Calculations on a bilayer of SnSSe (S-Sn-Se from the bottom) on SnSSe (Se-Sn-S from the bottom) sliding from AcB CaB to AcB AbC stacking (sites lettered from the bottom, anions in capitals) with r2SCAN+rVV10 (remark: not checked against measurements) yield a shear DW energy (FK model) of 0.765 eV/nm, a FK-model line energy of a tensile stacking boundary of 1.249 eV/nm and a tensile domain wall width (Frenkel-Kontorova model) of 5.91 nm.
With harmonic transition-state theory on RPBE//rev-vdW-DF2, we obtain for (CH3)3CNH2* → (CH3)3CNH* + H* on Mo(110) precovered with 5.3 Br/nm² (in-plane cell area 1.12 nm²) (remark: the layer rearranges into a higher form than its reference, and a lower one may exist; may be too fast, as any rise to the separated fragments isn't counted; the reactant is unbound in this method, so this means little) a log10(kf/s⁻¹) at 200 °C of 1.8, a log10(kf/s⁻¹) at 300 °C of 3.8 and a log10(kf/s⁻¹) at 400 °C of 5.3.
Calculations on the recoil ejection of HfBr2 from the surface of amorphous HfO2 (6.7 OH per nm²) after substitution of Br for OH at 6.7 per nm² (outward-normal kick to the whole HfBr2 group, 2 Hf-O and 1 Hf-Br bonds to the surface, Hf 2.07 Å below the highest atom, 1.19 nm² cell, 0 K) with r2SCAN+rVV10 on r2SCAN geometries (remark: not checked against measurements; a learned potential made the glass) yield an energy required to fully detach neutral HfBr2 without re-optimisation of either fragment of 12.07 eV.
With rev-vdW-DF2, we obtain for Rh(PF3) adsorbed on a MnP-type RhSi(011) slab (axes b < a < c), Si-terminated and precovered with 15.2 Si per nm² (in-plane cell area 1.58 nm²) a net Bader charge of the adsorbate of -0.97 e, an adsorption-induced work function change of 0.23 eV and a top harmonic vibrational frequency of the adsorbed species of 817 1/cm.
With GGA-PBEsol, we obtain for Zn_3/InP(110) (clean surface) (non-reacted adsorption configuration) (remark: the same calculation in r2SCAN+rVV10 missed its lab check; may include a change of the surface itself) an energy change on going from the flat-lying to the heaped or upright form of 0.76 eV.
Calculations on a single Al adatom on bare monoclinic ZrO2(-111) with r2SCAN+rVV10 yield a nearest-neighbor O distance at the lowest-energy site of 1.89 Å, an elevation above the unadsorbed surface's outermost atom at the energetically lowest site of 0.80 Å, a QTAIM (Bader) charge at the minimum-energy site of 0.94 e and a size of the adatom's Hirshfeld spin moment at its lowest-energy binding site of 0.41 μB.
With rev-vdW-DF2, we obtain for the band of the Si-O stretch of O bonded to Hf and Si (one mode per cell) at the reacting site after the step O-H* + Hf(NMe2)4 → O-Hf(NMe2)3* + HNMe2 on β-Si3N4(0001) with 6.0 OH/nm² and 6.0 NH/nm² (in-plane cell area of 1.5 nm²) (remark: the product may have lower forms) an average length of the stretching bonds of 1.624 Å.
Calculations on hafnium replacing aluminum paired with nitrogen replacing oxygen in alpha-alumina (charge -1, spin 1/2, about C1 symmetry, nucleus: O with 4 Al at 1.85 to 1.98 Å, 3.36 Å from the atom with the most spin) with HSE yield a spin-up minus spin-down p occupation in the atom's PAW sphere of 0.004 electrons.